Simulation summary

Calculations on As1 Mg1 P1 Si1 (No. 24) with PBEsol yield a calculated energy band gap of 1.09 eV.